crystal & symmetry & theory & ΔH$_f$ [eV/atom] \\
\hline
Sn$_2$SiGe$_5$ & P3m1, No. 156 & r²SCAN & 0.08 \\